Task: estimate the r2SCAN result for the (111) surface of LiCr2(PO4)3 (space group Cc).
Answer: surface energy 0.81 J/m²

Q: What does r2SCAN give for the (010) facet of CaW3O9 (calcium tungsten oxide) (space group Cmcm, No. 63)?
A: The surface energy is 0.75 J/m².

Task: estimate the r²SCAN+rVV10 result for the Hf3GeO8(105) surface (space group I-42m, No. 121).
Answer: surface energy 1.92 J/m²

Q: What does r2SCAN give for the (001) surface of TaNbO4 (space group C2/m)?
A: The surface energy is 0.94 J/m².

Q: What does r2SCAN give for the (100) surface of FeGe (space group C2/m)?
A: The surface energy is 1.22 J/m².

Q: What does r²SCAN+rVV10 give for the sodium metathioborate(01-12) surface (space group R-3c, No. 167)?
A: The surface energy is 0.29 J/m².

Task: estimate the r2SCAN result for the monocalcium aluminate(100) surface (space group P2_1/c, No. 14).
Answer: surface energy 1.35 J/m²

Task: estimate the r2SCAN result for the (10-1) facet of Mn6Fe7 intermetallic (space group C2/m, No. 12).
Answer: surface energy 2.20 J/m²

Q: What does r²SCAN+rVV10 give for the (001) facet of Ba2TiS4 (barium titanium sulfide) (space group Pnma, No. 62)?
A: The surface energy is 0.41 J/m².

Q: What does r2SCAN give for the (110) facet of Sr2La2O5 (strontium lanthanum oxide) (space group Cmce, No. 64) (remark: may be polar)?
A: The surface energy is 1.16 J/m².

Task: estimate the r2SCAN result for the (100) facet of Pd5InSi (palladium indium silicide) (space group P4/mmm, No. 123).
Answer: surface energy 1.54 J/m²

Task: estimate the r²SCAN+rVV10 result for the (130) facet of CdBiP (cadmium bismuth phosphide) (space group C2, No. 5).
Answer: surface energy 0.56 J/m²